DFT results

SmCoSi (P4/nmm), at 6 GPa by PBEsol+SOC → D(E) averaged from about 0.2 eV below to about 0.2 eV above E_F 2.965 states/eV per atom, largest atomic spin magnetic moment 5.395 μ_B, maximum on-site orbital magnetic moment (absolute value) 1.648 μ_B
TiNbPd₈ (P4/m, No. 83), at 4 GPa by HSE → D(E) averaged from about 0.2 eV below to about 0.2 eV above E_F 0.612 states/eV per atom
V3W (Immm) by GGA-PBEsol → D(E) averaged from about 0.2 eV below to about 0.2 eV above E_F 1.316 states/eV per atom, mean Fermi velocity ⟨v_F⟩ 3.618 10⁵ m/s
FeCo₃Ni₄ (Immm, No. 71) by vdW-DF-C09 → D(E) averaged from about 0.2 eV below to about 0.2 eV above E_F 1.120 states/eV per atom, degree of spin polarisation around E_F -69.23 %, largest atomic spin magnetic moment 2.566 μ_B
CaIrPb2 (Cmcm), +2% biaxial strain in the (001) plane by r²SCAN+rVV10 → D(E) averaged from about 0.2 eV below to about 0.2 eV above E_F 0.469 states/eV per atom, E_strained − E_unstrained 4.036 meV atom⁻¹, mean biaxial stress (tension positive) 1.389 GPa
Mn₂S₃ (R3̄c, No. 167), at 3 GPa by mBEEF → D(E) averaged from about 0.2 eV below to about 0.2 eV above E_F 0.423 states/eV per atom, largest atomic spin magnetic moment 2.657 μ_B
MgPtGa (P-62m) by HSE → D(E) averaged from about 0.2 eV below to about 0.2 eV above E_F 0.214 states/eV per atom
Ru₃NiSi₄ (R3, No. 146) by GGA-PBEsol → D(E) averaged from about 0.2 eV below to about 0.2 eV above E_F 0.660 states/eV per atom